Compound, Case, Functional, Remark, Result
clean Pt(111) surface, "one impact of a neutral 14.3 eV Xe atom, incidence angle 45° from the surface normal, impact parameters 1.69 and 0.41 Å to two top-layer Pt atoms, slab at 0 K, depth measured from the topmost host atom, positive inward", r²SCAN molecular dynamics, "one trajectory, not a mean", projectile depth d(t = 77.5 fs) -1.92 Å; projectile depth d(t = 91.4 fs) -1.78 Å; projectile depth d(t = 128.8 fs) -2.03 Å; projectile depth d(t = 165.8 fs) -2.83 Å; projectile depth d(t = 202.2 fs) -3.65 Å; projectile depth d(t = 238.6 fs) -4.47 Å
clean W(110) surface, "one impact of a neutral 15 eV Ar atom, incident perpendicular to a 0 K slab, targeted 0.1 Å from the uppermost W atom, undeflected path passing 0.10 Å from a top W atom and 1.48 Å from one 2.1 Å below the top, depths positive below and negative above the uppermost host atom", r²SCAN molecular dynamics, "one trajectory, not a mean", projectile depth d(t = 1.3 fs) -4.29 Å; projectile depth d(t = 8.9 fs) -3.64 Å; projectile depth d(t = 16.6 fs) -2.99 Å; projectile depth d(t = 24.3 fs) -2.34 Å; projectile depth d(t = 34.8 fs) -1.63 Å; projectile depth d(t = 36.4 fs) -1.60 Å
(2×1)-reconstructed silicon (100) surface with one chlorine atom bonded to each dimer atom, "one impact of a neutral 35 eV Ar atom, incident along the normal, aimed at a point 0.1 Å from the highest atom, which is Cl, on a line that passes 0.10 Å from Cl 1.9 Å above the top and 0.67 Å from Si at the top, slab at 0 K, depths below the host's highest atom, negative above it", r²SCAN molecular dynamics, "one trajectory, not a mean", projectile depth d(t = 66 fs) -3.32 Å; projectile depth d(t = 105.4 fs) -3.75 Å; projectile depth d(t = 147.4 fs) -4.24 Å; projectile depth d(t = 189.4 fs) -4.75 Å; projectile depth d(t = 228.4 fs) -5.23 Å
amorphous SiO2 with 1.4 free OH per nm², "one impact of a neutral 5 eV H atom, incident along the normal, aimed at a point 0.1 Å from the highest Si atom, on a line that passes 1.28 Å from O at the top and 1.96 Å from H 0.1 Å above the top, slab at 0 K, depths below the host's highest atom, negative above it", r²SCAN molecular dynamics, "one trajectory, not a mean; a learned potential made the glass", projectile depth d(t = 0.3 fs) -2.51 Å; projectile depth d(t = 2.3 fs) -1.88 Å; projectile depth d(t = 4.4 fs) -1.26 Å; projectile depth d(t = 6.6 fs) -0.63 Å; projectile depth d(t = 9.4 fs) -0.14 Å; projectile depth d(t = 10.3 fs) -0.19 Å
graphite(0001), "one impact of a neutral 30 eV Ar atom, incident along the normal, aimed at a point 0.1 Å from the middle of the widest gap between the top atoms, on a line that passes 1.32 Å from C at the top and 1.36 Å from C at the top, slab at 0 K, depths below the host's highest atom, negative above it", r²SCAN molecular dynamics, "one trajectory, not a mean", projectile depth d(t = 1.1 fs) -3.17 Å; projectile depth d(t = 6.5 fs) -2.52 Å; projectile depth d(t = 12 fs) -1.87 Å; projectile depth d(t = 18.4 fs) -1.24 Å; projectile depth d(t = 20 fs) -1.12 Å; projectile depth d(t = 43.9 fs) -1.00 Å
bare Ru(0001), "one impact of a neutral 25 eV Ar atom, incident along the normal, aimed at a point 0.1 Å from the middle of the widest gap between the top atoms, on a line that passes 1.46 Å from Ru at the top and 1.58 Å from Ru at the top, slab at 0 K, depths below the host's highest atom, negative above it", r²SCAN molecular dynamics, "one trajectory, not a mean", projectile depth d(t = 1.2 fs) -3.87 Å; projectile depth d(t = 7.1 fs) -3.22 Å; projectile depth d(t = 13 fs) -2.57 Å; projectile depth d(t = 19 fs) -1.92 Å; projectile depth d(t = 25.4 fs) -1.28 Å; projectile depth d(t = 31.5 fs) -0.78 Å
bare monoclinic HfO2(-111) slab, "one impact of a neutral 25 eV Ar atom, incident along the normal, aimed at a point 0.1 Å from the middle of the widest gap between the top atoms, on a line that passes 0.30 Å from O 2.0 Å below the top and 1.78 Å from Hf 1.5 Å below the top, slab at 0 K, depths below the host's highest atom, negative above it", r²SCAN molecular dynamics, "one trajectory, not a mean", projectile depth d(t = 1.2 fs) -2.57 Å; projectile depth d(t = 7.1 fs) -1.92 Å; projectile depth d(t = 13 fs) -1.27 Å; projectile depth d(t = 19 fs) -0.62 Å; projectile depth d(t = 25.4 fs) 0.02 Å; projectile depth d(t = 33.2 fs) 0.64 Å
single MoS2 sheet, "one impact of a neutral 25 eV H atom, incidence along the surface normal, impact parameters of 1.44 Å and 1.89 Å with respect to two first-layer S atoms, surface temperature 0 K, depth counted downward from the top host atom", r²SCAN molecular dynamics, "one trajectory, not a mean", projectile depth d(t = 0.1 fs) -2.66 Å; projectile depth d(t = 1 fs) -2.03 Å; projectile depth d(t = 1.9 fs) -1.40 Å; projectile depth d(t = 2.9 fs) -0.77 Å; projectile depth d(t = 3.8 fs) -0.14 Å; projectile depth d(t = 4.7 fs) 0.49 Å
clean Cu(111) surface, "one impact of a neutral 35 eV Ar atom, incidence along the surface normal, impact parameters of 0.71 Å and 1.90 Å with respect to two first-layer Cu atoms, surface temperature 0 K, depth counted downward from the top host atom", r²SCAN molecular dynamics, "one trajectory, not a mean", projectile depth d(t = 1 fs) -3.92 Å; projectile depth d(t = 6 fs) -3.27 Å; projectile depth d(t = 11 fs) -2.62 Å; projectile depth d(t = 16 fs) -1.97 Å; projectile depth d(t = 21.3 fs) -1.33 Å; projectile depth d(t = 25.2 fs) -0.98 Å
bare Mo(110), "one impact of a neutral 35 eV Ar atom, incident along the normal, on a line that passes 0.87 Å from Mo at the top and 0.84 Å from Mo 2.1 Å below the top, slab at 0 K, depths below the host's highest atom, negative above it", r²SCAN molecular dynamics, "one trajectory, not a mean", projectile depth d(t = 29.3 fs) -0.92 Å; projectile depth d(t = 38.1 fs) -0.79 Å; projectile depth d(t = 59.6 fs) -1.68 Å; projectile depth d(t = 69 fs) -2.29 Å; projectile depth d(t = 78.2 fs) -2.90 Å; projectile depth d(t = 96.6 fs) -4.12 Å
p(2×2) buckled-dimer model of the bare Si0.5Ge0.5(100) surface, "one impact of a neutral 25 eV Ar atom, projectile launched perpendicular to the surface, aimed to miss germanium 4.4 Å deep by 0.68 Å and silicon 5.8 Å deep by 1.25 Å, 0 K substrate, depths taken from the highest host atom, negative above it", r²SCAN molecular dynamics, "the slab is thin for this impact; one trajectory, not a mean", projectile depth d(t = 425.2 fs) -2.37 Å